Computed values

[r2SCAN on HSE06 geometries] monoclinic ZrO2 in P21/c, Ti on Zr's site, charge +1, spin 1/2, about C1 symmetry, nucleus: Zr with 7 O at 2.04 to 2.26 Å, 2.26 Å from the atom with the most spin (remark: not checked against measurements; a lower, rearranged state exists): quadrupolar coupling constant of ⁹¹Zr = -35.3 MHz